With PBEsol ΔSCF on r2SCAN geometries, we obtain for an O atom (bonded to 1 Al at 1.86 Å and 2 Hf at 2.02 to 2.14 Å; bonded to the added Al; 2.1 Å into the amorphous HfO2 from the electrode's outer plane) at Al on Ti's site (0.3 Å outside the electrode's outer plane) in a stack of amorphous HfO2 between TiN(001) electrodes (remark: atoms' shifts narrowly missed their lab check; one small model of the interface; the stack has a lower, rebuilt form; the shift's zero is unsure by a few tenths of an eV) an O 1s core-level shift relative to the mean binding energy 3 to 5.5 Å from the metal in defect-free amorphous HfO₂ of -0.25 eV, an O 1s core-level shift in the initial-state approximation, referenced to the average over sites 3–5.5 Å from the metal in defect-free a-HfO₂ of -0.42 eV and a final-state relaxation contribution to the O 1s BE shift relative to the average for atoms 3 to 5.5 Å from the metal in pristine amorphous HfO₂ of 0.17 eV. Calculations on the Σ5 (210)[001] symmetrical tilt grain boundary of CsCl-type RuAl with interstitial nitrogen (0.84 solute atoms per nm²) with RPBE (remark: not checked against measurements) yield an E_seg at the most stable site vs. the same site type in bulk RuAl (negative if bound) of -0.13 eV. With r2SCAN-D4//ωB97X-D3(BJ), we obtain for the reaction AsH(OH)(g) + e⁻ → AsH⁻(g) + OH(g) (remark: not checked against measurements) a thermodynamic energy threshold E_thr at 0 K of 2.18 eV. Calculations on MeC(NMe)2 adsorbed on the Co/Si-terminated CoSi₂(110) surface (1.21 nm² cell, Me-amd: N,N'-dimethylacetamidinate) with optB88-vdW//rev-vdW-DF2 (remark: not checked against measurements) yield a coverage-dependent average formation energy per adsorbate, θ = 0.8 nm⁻², relative to CH₄, NH₃ and H₂ in the gas phase of 2.52 eV, a coverage-dependent average formation energy per adsorbate, θ = 1.6 nm⁻², relative to CH₄, NH₃ and H₂ in the gas phase of 2.63 eV, a coverage-dependent average formation energy per adsorbate, θ = 2.5 nm⁻², relative to CH₄, NH₃ and H₂ in the gas phase of 2.70 eV and a coverage-dependent average formation energy per adsorbate, θ = 3.3 nm⁻², relative to CH₄, NH₃ and H₂ in the gas phase of 2.91 eV. With transition-state theory on HSE06-D3(BJ)//r2SCAN+rVV10, we obtain for (cyclopentadienyl)tris(dimethylamido)hafnium adsorbed on a full inhibitor layer of acetic acid (bound by AcOH + NH2* → C2H3O2* + NH3; 4.3 per nm²), less one molecule per cell, on amorphous Si₃N₄, surface groups: 4.3 NH₂/nm² + 4.3 NH/nm² (1.16 nm² cell, gas at 10 Pa) (remark: not checked against measurements; one patch of a glass that a learned potential made; the slab has a lower form; with estimated vibrations) a log10 θeq of the intact molecule at 250 °C, neglecting reactions of -7.3. Calculations on the reaction Si-CH3 + HBr → Si-Br + CH4 of one molecule with one Si-CH3 bond in hydrogenated amorphous silicon carbonitride (SiCN:H) with 39% H (modelled as Si36N22C28H54) (at one 1.87 Å bond picked as typical, with the attacked Si bonded to 1 H and 3 C, and the leaving C to 3 H and 1 Si at angles of 105°, 113° and 114° to the bond) with r2SCAN+rVV10 (remark: the glass is a bond-switching model; a higher saddle may lie on the way) yield a zero-point energy correction to the transition-state energy relative to the free gas and the empty glass of 0.02 eV. With optB88-vdW//r2SCAN+rVV10, we obtain for (cyclopentadienyl)tris(dimethylamido)hafnium adsorbed on a full inhibitor layer of 1,2,4-triazole (bound by triazole → C2H3N3*; 2.7 per nm²), less one molecule per cell, on clean (110) facet of W (1.48 nm² cell) (remark: not checked against measurements) a molecular adsorption energy (negative if bound) of -2.08 eV. Calculations on interstitial F in amorphous In-Ga-Zn-O with an In:Ga:Zn atomic ratio of 1:3:6 (at a site where it rests at charge -1 as a fluoride ion, with F bonded to Zn at 2.00 Å, Zn at 2.19 Å, Zn at 2.26 Å, Fermi level at the conduction band minimum, against ½F2) with DD-PBE0 (remark: a learned potential made the glass; not checked against measurements; one site in one model) yield a defect formation energy, q = -1 of -3.79 eV. With r2SCAN-D4//ωB97X-D3(BJ), we obtain for the electron-induced cleavage of a free Fe(CO)₄(NH₃) molecule into neutral Fe(CO)₄, the NH₃⁺ fragment ion and 2 outgoing electrons (remark: not checked against measurements; the double hybrid and the other functionals disagree; a ground state's spin is unsure) a thermodynamic energy threshold E_thr at 0 K of 11.07 eV. Calculations on the gas-phase reaction Nb(NtBu)(NMe2)3 → Nb(NtBu)H(NMe2)2 + MeN=CH2 with r2SCAN-D4//PBE0-D3(BJ) (remark: not checked against measurements) yield a ΔH(298 K) of reaction of 187.0 kJ/mol. Calculations on atomic phosphorus on the Si-terminated (011) face of PtSi (axes b < a < c) (1.58 nm² cell) with RPBE//rev-vdW-DF2 (remark: not checked against measurements) yield an average formation energy per adsorbate at a coverage of 0.6 nm⁻², relative to gas-phase PH₃ and H₂ of 0.16 eV, an average formation energy per adsorbate at a coverage of 2.5 nm⁻², relative to gas-phase PH₃ and H₂ of -0.22 eV, an average formation energy per adsorbate at a coverage of 5.1 nm⁻², relative to gas-phase PH₃ and H₂ of -0.20 eV, an average formation energy per adsorbate at a coverage of 7.6 nm⁻², relative to gas-phase PH₃ and H₂ of -0.24 eV and an average formation energy per adsorbate at a coverage of 10.1 nm⁻², relative to gas-phase PH₃ and H₂ of -0.12 eV. With r²SCAN, we obtain for interstitial W in amorphous W₃₉Si₂₃N₃₈ (relaxed from the largest voids, mean over sites) (remark: a learned potential made the glass) a Bader charge of W at its equilibrium site of 1.24 e, an atoms-in-molecules (AIM) volume of W at its stable site of 14.3 Å^3, a μ(W) at the equilibrium site of 0.0 μB and a d_min(W–X) at rest, X = any neighbouring atom of 2.05 Å. With GGA-PBEsol, we obtain for rutile TiO2 with 2 Al for Ti and 1 O vacancy in 16 formula units (lowest arrangement found, (110) film strained 50% of the way to the lattice of SnO2, space group Cm, the ideal rutile cell's axes a ≤ b, single domain at 0 K and fixed strain) (remark: the same calculation in r2SCAN+rVV10 missed its lab check; the rutile cell can't hold a distortion that may lower it; for one orientation of the dopants; the cell is polar, so this may be a frozen ferroelectric's response; undoped rutile TiO2 comes out much too soft) a directionally averaged static relative permittivity εr of 116, an out-of-plane ε(0) of 42.4, a static dielectric constant along a of 117, a static dielectric tensor component εbb of 117 and a static dielectric constant along c of 114. Calculations on B on Si's site next to N on Si's site in diamond cubic Si in Fd-3m (charge 0, atom: N with 3 Si at 1.84 Å, part of the defect) with r2SCAN ΔSCF (remark: such values missed their lab check; one k-point can split like atoms by about 0.3 eV) yield a N 1s core-level shift with respect to N_Si in the -1 charge state of 0.68 eV, an initial-state component of the N 1s XPS chemical shift, referenced to nitrogen substituting for silicon in the -1 charge state of 0.57 eV and a core-hole screening contribution to the N 1s binding-energy shift with respect to substitutional N_Si with charge -1 of 0.11 eV. With r²SCAN, we obtain for an O atom (bonded to 1 In and 2 Ga; 3.05 Å from the defect) at interstitial H (charge -1; as H on metal; nearest metals Zn at 1.7 Å, Zn at 1.8 Å, In at 3.1 Å, In at 3.4 Å and Zn at 3.7 Å) in low-density a-InGaZnO₄ (ρ = 5.24 g/cm³) (remark: such values missed their lab check; a learned potential made the glass; the structure isn't a minimum in HSE06; usually not the lowest form at this charge; includes a lasting rearrangement of the glass) a C_Q (e²qQ/h) of ¹⁷O of 5.14 MHz and an EFG asymmetry parameter η of 0.67. With rev-vdW-DF2//r2SCAN+rVV10, we obtain for the etch step (*Ge)2(*GeH)GeF + H2O(g) → (*Ge)(*GeH)GeF(OH) + *GeH (H2O breaking the Ge-Ge back bond) on dimerized Ge(100)-(2×1) with one terminal Ge-H bond per dimer atom (1.28 nm² cell) (remark: not checked against measurements) an adsorption energy ΔE_ads of the unreacted species (more negative = more strongly bound) of -0.42 eV and an energy of reaction (infinitely separated reactants to product) of 0.38 eV.